Simulation summary

wurtzite AlN co-doped with In (4.17% of cation sites) and La (4.17% of cation sites), σ = 0, Al$_{44}$In$_2$La$_2$N$_{48}$ SQS (one configuration), homogeneous P reversal, wurtzite → h-BN-like → inverted wurtzite
functional: HSE06 on r2SCAN+rVV10 geometries
calculated band gap E$_g$ (at the transition state): 3.73 eV

α-quartz GeO$_2$, Bi-on-Ge substitution (Bi$_{Ge}$), Δμ$_i$ = 0 for all elements, relative to the elemental phases
functional: r2SCAN with HSE06 band edges
remark: not converged with the cell's size; not checked against measurements
formation energy ΔE$_f$ with the Fermi level at the center of the bandgap: 3.74 eV
most stable charge state with the Fermi level at midgap: 0.00 e

amorphous indium gallium oxide with an atomic In:Ga ratio of 2:1, In atom (bonded to 7 O; to 6 O without the defect; 3.04 Å from the defect) at an O vacancy (charge +2; the missing O was bonded to 2 In and 1 Ga; nearest metals Ga at 2.0 Å, In at 2.3 Å, In at 2.5 Å, Ga at 2.7 Å and In at 3.0 Å)
functional: LAK on r2SCAN geometries
remark: such values missed their lab check, which had only other elements; a learned potential made the glass
¹¹⁵In quadrupolar coupling constant C_Q: -212 MHz

wurtzite GaN co-doped with Mg (8.33% of cation sites) and Hf (8.33% of cation sites), film orientation (0001), -2% biaxial strain, single quasi-random Ga$_{40}$Mg$_4$Hf$_4$N$_{48}$ supercell, lowest unconstrained path located for switching 48 formula units
functional: DFT (PBEsol)
remark: not checked against measurements
polarization switching barrier: 105.8 meV per formula unit

wurtzite GaN co-doped with Zn (16.7% of cation sites) and Si (16.7% of cation sites), film orientation (0001), biaxial strain -2%, one Ga$_{32}$Zn$_8$Si$_8$N$_{48}$ SQS, switching path: uniform, via layered hexagonal
functional: HSE06 on r2SCAN+rVV10 geometries
remark: not checked against measurements
polarization switching barrier: 637.7 meV per formula unit

In-Ga-Zn oxide (amorphous, 2:3:1 metal atomic ratio), Ga atom (bonded to 4 O; 3.59 Å from the defect) at an O vacancy holding one H (charge +1; as H on metal; the missing O was bonded to 2 In, 1 Ga and 1 Zn; nearest metals Ga at 2.1 Å, In at 2.2 Å, Zn at 2.3 Å, In at 2.9 Å and Ga at 3.5 Å)
functional: LAK on r2SCAN geometries
remark: such values missed their lab check; a learned potential made the glass
⁷¹Ga quadrupolar coupling constant C_Q: -15.4 MHz

GaN, defect pair of a Fe-on-Ga substitution and a Zn-on-Ga substitution (Fe$_{Ga}$–Zn$_{Ga}$), charge 0, spin 2, about C1 symmetry, nucleus: Fe with 4 N at 1.87 to 1.95 Å, part of the defect and with the most spin
functional: DD-PBE0 on HSE06 geometries
atomic spin population (Voronoi partitioning): 3.700 electrons

cyclo[CCHCH$_2$CHCCHCH$_2$CH]_ads → cyclo[CCCH$_2$CHCCHCH$_2$CH]_ads + H_ads at the platinum (111) surface
functional: rev-vdW-DF2
remark: not checked against measurements
ΔE$_{rxn}$ (species adsorbed separately): 0.21 eV

ordered Hf$_{0.5}$Zr$_{0.5}$O$_2$ (Pc), Rh-on-Hf substitution (Rh$_{Hf}$), polar orthorhombic phase, Hf and Zr in alternate (001) planes, charge -2, spin 1/2, about C1 symmetry, nucleus: Zr with 7 O at 1.96 to 2.29 Å, 3.49 Å from the atom with the most spin
functional: r2SCAN on HSE06 geometries
remark: hardly checked against measurements for such a metal; the isotropic part lacks core polarization; in a test radical the isotropic part was over 25% off the all-electron value
b(⁹¹Zr) (axial hf coupling, A∥ = a + 2b): -0.51 MHz

Ta (P42/mnm), C trapped at a vacancy, the lowest of the inequivalent Ta sites
functional: r2SCAN+rVV10 on rescaled r2SCAN geometries
remark: not checked against measurements; includes the vacancy's move to another kind of site
common logarithm of the vacancy content per matrix atom that puts half of the C in C–vacancy complexes at 100 °C: -5.2
common logarithm of the vacancy content per matrix atom that puts half of the C in C–vacancy complexes at 400 °C: -3.0
common logarithm of the vacancy content per matrix atom that puts half of the C in C–vacancy complexes at 800 °C: -2.0

otherwise H-covered Ge(001)-2×1, reaction GeH3C4H9(g) → GeH2C4H9* + H* (dissociative adsorption) at the two atoms of one dimer (bare Ge and bare Ge), 2.56 nm² cell
functional: r2SCAN+rVV10
remark: this method missed its lab check on barriers
forward reaction barrier from the adsorbed state: 0.48 eV
TS energy vs. separated reactants: -0.12 eV
E$_a$,rev: 1.89 eV
max(E$_j$ − E$_i$) over all states i and later states j of the reaction path: 0.48 eV

amorphous In-Ga-Zn oxide (In:Ga:Zn = 4:1:1), O atom (bonded to 2 In, 1 Ga and 1 Zn; 3.16 Å from the defect) at interstitial H (charge -1; as a hydroxyl; nearest metals In at 2.4 Å, Ga at 2.5 Å, In at 2.5 Å, In at 2.6 Å and Zn at 2.7 Å)
functional: DFT (r2SCAN)
remark: not checked against measurements; a learned potential made the glass; it may ionize in a larger cell; metals trap two of the electrons, and in HSE06 such forms are almost never as stable as charge +1; includes a lasting rearrangement of the glass; without the cell's charged background, about 0.2 eV higher per unit of positive charge; with the core hole its sign may differ
initial-state O 1s core-level binding energy shift relative to the O average in the defect-free film: -0.07 eV
initial-state O 1s core-level shift (CLS) from the same atom's binding energy in the pristine structure: -0.22 eV

reaction W(C6H6)2(g) + 12 N2O(g) → W(s) + C6H6(g) + 6 CO2(g) + 3 H2(g) + 12 N2(g)
functional: RPBE//rev-vdW-DF2
remark: this method missed its lab check, putting depositions too far uphill
ΔE$_{el}$ for the reaction: -30.83 eV
Gibbs free energy change at 200 °C for gaseous reactants and products each at 1 bar: -38.01 eV
Gibbs free energy change at 300 °C for gaseous reactants and products each at 1 bar: -39.30 eV
Gibbs free energy change at 400 °C for gaseous reactants and products each at 1 bar: -40.61 eV

3C-SiC (F-43m), P on Si's site next to a vacancy of Si, 3C polytype, charge 0, Cs symmetry, atom: the defect's P, with 4 C as neighbours
functional: RPBE at r2SCAN's lattice
remark: the ground state's spin is unsure
Einstein frequency along the stiffest axis (all other atoms fixed): 525 cm-1

WO$_3$ (P2$_1$/c), N-on-O substitution (N$_{O}$), Wyckoff 4e, CN = 2 (W), ⟨d⟩ = 1.97 Å, best-case growth for incorporation, μ − μ(element) = -1.03 eV for N and -2.3 eV for O
functional: r2SCAN with HSE06 band edges
remark: an unsure finite-size correction; not checked against measurements
formation energy E$_f$ of the defect with charge +5 for a Fermi level at the top of the valence band: -6.10 eV

excess boron atom in a-Ti$_{42}$Si$_8$N$_{50}$, mean over configurations, highest saddle point along the easiest infinite (percolating) pathway
functional: DFT (r2SCAN)
remark: a learned potential made the glass
boron–host closest-approach distance: 1.46 angstrom
coordination number of B: 6.3

amorphous gallium zinc oxide with an atomic Ga:Zn ratio of 5:1, O atom (bonded to 3 Ga; to 3 Ga and 1 Zn without the defect; 3.82 Å from the defect) at interstitial H (charge +1; as a hydroxyl; nearest metals Ga at 2.3 Å, Zn at 2.4 Å, Zn at 2.8 Å, Ga at 3.0 Å and Ga at 3.3 Å)
functional: HSE06 on r2SCAN geometries
remark: such values missed their lab check; a learned potential made the glass
¹⁷O quadrupolar coupling constant C_Q: 4.66 MHz

magnesium ad-atom on a single freestanding sheet of 2H-phase MoTe$_2$
functional: hybrid DFT (HSE06)
stable charge state at midgap Fermi level: 0.00 e
stable charge state, max.: 1 e
lowest stable charge state: 0.00 e

TiSi$_2$ (Cmcm), interstitial C (C$_{i}$) diffusion
functional: DFT (r2SCAN)
remark: not checked against measurements
energy barrier to diffusion parallel to the (010) plane uncorrected for zero-point vibrations: 1.72 eV
ZPE-corrected diffusion barrier in the (010) plane: 1.68 eV

In-Ga-Zn oxide (amorphous, 1:3:6 metal atomic ratio), O atom (bonded to 1 Ga and 3 Zn; 3.09 Å from the defect) (the higher in shift of 2 such) at an O vacancy (charge 0; the missing O was bonded to 1 Ga and 3 Zn; nearest metals Zn at 1.4 Å, Ga at 1.6 Å, Zn at 2.4 Å, Zn at 2.6 Å and Zn at 3.3 Å)
functional: DFT (r2SCAN)
remark: not checked against measurements; a learned potential made the glass; includes a lasting rearrangement of the glass; with the core hole its sign may differ
initial-state O 1s core-level binding energy shift relative to the O average in the defect-free film: -0.18 eV
initial-state O 1s core-level shift (CLS) from the same atom's binding energy in the pristine structure: -0.17 eV

3C-SiC (F-43m) with Tl on 3.12% of the Si sites (1.5×10²¹ cm⁻³), periodic array of neutral dopants, at the undoped r2SCAN lattice
functional: DFT (r2SCAN)
remark: not checked against measurements
average relative change in lattice parameter for an unconstrained cell: 0.616 %
relative change in lattice parameter per unit dopant concentration: 4.07 Å3
calculated bandgap variation arising from impurity-induced lattice strain alone: 0.012 eV

pristine monoclinic ZrO$_2$($\bar{1}$11), C atom (in C12H10Co2O6; bonded to O, C and 2 Co) of reacted dicobalt hexacarbonyl tert-butylacetylene (rearranged), 0.75 nm⁻² coverage
functional: PBEsol ΔSCF on r2SCAN+rVV10 geometries
remark: not checked against measurements; other products may be lower; less sure, as electrons probably drifted into a level that the hole pulls down
core-level C 1s binding-energy shift (relative to C bonded to O and Co in gaseous CCTBA, a mean over 6 such atoms): -1.46 eV

reaction AlH2(Me-amd)* → AlH(Me-amd)* + H* on Al/Cu-terminated θ-CuAl2(101), Me-amd: N,N'-dimethylacetamidinate
functional: harmonic transition-state theory on r2SCAN+rVV10//rev-vdW-DF2
remark: the same calculation in rev-vdW-DF2 missed its lab check on barriers; no saddle, as the path falls straight to the products
log10(k$_f$/s⁻¹) at 200 °C: 12.4
log10(k$_f$/s⁻¹) at 300 °C: 12.7
log10(k$_f$/s⁻¹) at 400 °C: 12.9
log10 of the reverse rate constant in s⁻¹ at 300 °C, per site at unit coverages: 8.2
log10 of the probability of reaction per surface impingement from the gas at 300 °C: 0.0

bare monoclinic HfO2(001), surface O atom (bonded to 2 Hf, and to Al of the adsorbate; level with the adsorbate-free surface's top heavy atom) beside intact adsorbed AlEt3, coverage 0.95 per nm²
functional: r2SCAN+rVV10
remark: the surface is metastable, as it has a lower form; at best metastable, as a reacted form is lower
shortest O–Hf bond: 2.04 angstrom
maximum bond distance r$_{max}$(O–Hf): 2.18 angstrom
d(O–Al_ads): 1.79 angstrom

an O vacancy with added 2 H near the interface of amorphous La2O3 on amorphous SiO2, 6.0 Å into the amorphous SiO2 from interface 1
functional: TASK
remark: one site in one model; one charge is only metastable; the same calculation in HSE06 missed its lab check
(+1/0) charge transition level above the VBM of amorphous La$_2$O$_3$: -1.94 eV

amorphous Ga-Zn oxide (Ga:Zn = 1:1), O atom (bonded to 1 Ga and 2 Zn; 1.73 Å from the defect) at interstitial H (charge -1; as a hydroxyl; nearest metals Zn at 2.2 Å, Zn at 2.3 Å, Ga at 2.4 Å, Ga at 2.5 Å and Zn at 2.6 Å)
functional: DFT (r2SCAN)
remark: such values missed their lab check; a learned potential made the glass; metals trap two of the electrons; includes a lasting rearrangement of the glass
¹⁷O quadrupolar coupling constant C_Q: 5.70 MHz
quadrupolar asymmetry parameter η$_Q$: 0.65

amorphous Y2Si2O7, reaction Si-O + HF → Si-F + H-O of one molecule with one Si-O bond, at one 1.64 Å bond picked as typical, with the attacked Si bonded to 4 O, and the leaving O to 2 Si at an angle of 134° to the bond
functional: r2SCAN+rVV10
remark: barely checked against measurements; a learned potential made the glass; other bonds change too; probably about 0.2 eV too low, to judge by coupled cluster on molecules; the search is unsure in glasses with a metal; leaves out any barrier to the bond's final parting
transition-state energy relative to the gas-phase molecule and pristine glass: 1.01 eV

alpha-Al2O3 (R-3c), La on Al's site next to a vacancy of O, charge +1, spin 1/2, about C1 symmetry, nucleus: O with 4 Al at 1.92 to 2.00 Å, 4.25 Å from the atom with the most spin
functional: r2SCAN on HSE06 geometries
¹⁷O nuclear quadrupole coupling e²Qq/h: 2.86 MHz
atomic spin population (Voronoi partitioning): 0.023 electrons

monoclinic (P21/c) ZrO2 with Sn on 6.25% of the cation sites, clamped to the polar phase's (001) plane at +2% biaxial strain, in its own lowest orientation, one quasi-random Zr30Sn2O64 cell
functional: DFT (PBEsol)
remark: not checked against measurements
mean static k value at fixed strain: 20.4
clamped static ε$_⊥$ with the long axis and the twofold axis in-plane: 23.3
tr(ε$_∞$)/3: 5.26
lowest eigenvalue of the clamped static dielectric tensor: 17.0
middle eigenvalue of the static dielectric tensor at fixed strain: 20.8
largest principal static dielectric constant at fixed strain: 23.3

hafnon (HfSiO$_4$), Ni-on-Hf substitution (Ni$_{Hf}$), charge -2, spin 1, about C2v symmetry, nucleus: Si with 4 O at 1.61 to 1.63 Å, 2.71 Å from the atom with the most spin
functional: r2SCAN on HSE06 geometries
remark: the isotropic part lacks core polarization
²⁹Si isotropic hyperfine coupling constant: 2.25 MHz
axial component b of the ²⁹Si hyperfine tensor (A∥ = a + 2b): -0.64 MHz

aqueous-phase rupture of the Ge–Si linkage in GeH$_3$-SiH$_3$, a cluster mimicking SiGe, by OH⁻ in the presence of N(CH$_3$)$_4$⁺, 3 additional explicit water molecules, 1 M preassociated etchant, direct pathway without adduct formation
functional: r2SCAN-D4/SMD//B3LYP-D4
remark: this method missed its lab check; the change with temperature is unreliable; ωB97M-V's barriers for Ge and SiGe are far above those from measured etch rates
log10 of the reaction rate per bond in 1/s from the Eyring equation at 80 °C with the preassociated etchant complex at 1 M: -4.6

complex of one sulfur vacancy and 2 hydrogen atoms near the interface of amorphous HfO$_2$ on single-layer WS$_2$, 1L-WS$_2$ side of interface 1, defect-interface separation 1.5 Å
functional: HSE06+D3(BJ)
remark: one site in one model
total spin magnetisation in charge state -1: 1 μB
highest Hirshfeld atomic spin density, on W, q = -1: 0.42 μB